DFT results

Cu2GaAlO4 [P-3m1], +3% biaxial strain in the (0001) plane; GW (G₀W₀@PBE); computed smallest direct gap: 3.124 eV
ordered Ba0.5Sr0.5HfO3 [R3m], fixed BaSrTi2O6 cell; DFT-HSE06; computed smallest direct gap: 5.482 eV
ordered SnHf0.5Zr0.5O3 [P4/mmm], fixed Pb2HfZrO6 cell; DFT-r2SCAN (remark: doubtful); hole mass (harmonic mean over directions): 0.423 m_e
SrSe2 [I4/mmm]; DFT-PBEsol; computed smallest direct gap: 0.676 eV
sodium ferrite [C2/m]; DFT-HSE06; computed band gap: 2.91 eV
rock-salt GaN [Fm-3m], +1.6% uniaxial strain along [111]; DFT-r2SCAN; mean electron effective mass: 0.24 m_e; vs experiment: unstrained GaN (wurtzite, P63mc): electron mass = 0.2 m_e (300 K)
ordered KTa0.5Nb0.5O3 [P4/mmm], +1% equibiaxial strain in (110); DFT-PBEsol; energy relative to the unstrained cell: 2.820 meV/atom; mean in-plane stress, positive in tension: 3.774 GPa
Ni2InSb [P21], at 12 GPa; DFT-PBEsol; volume: 14.7 Å³/atom
Si4CGe3 [Amm2], +0.5% uniaxial strain along [010]; DFT-PBEsol; lattice constant a: 3.679 Å; lattice constant b: 7.555 Å; lattice constant c: 10.54 Å; density: 3.878 g/cm³; mean distance to the nearest neighbour: 2.204 Å; shortest distance from C to its first shell of neighbours: 2.100 Å
ScCu2InO4 [C2/m], -1.5% biaxial strain in the (010) plane; DFT (LDA); mean electron effective mass: 0.50 m_e
WHf2SiO8 [P3m1], at 8 GPa; DFT-PBEsol; volume: 23.5 Å³/atom
PbGeO2 [Cm], at 8 GPa; DFT (LDA); hole mass (harmonic mean over directions): 2.051 m_e
NiO2 [Fd-3m]; PBE+D3(BJ); volume: 10.3 Å³/atom
manganous iodide, two-dimensional structure; DFT-HSE06 (remark: not the ground state); largest spin moment on one atom: 4.528 μB
TaV3O8 [Pmmm]; PET-OMat-S (machine-learned potential); lowest optical phonon at the zone centre (negative if imaginary): -53.49 cm⁻¹
TaMo3S8 [P-6m2], under biaxial strain of -1.5% in the (0001) plane, other dimensions fixed; PBE+D3(BJ); density of states within about 0.4 eV of the Fermi level: 0.174 states/eV per atom; energy relative to the unstrained cell: 7.462 meV/atom; mean in-plane stress, positive in tension: -4.514 GPa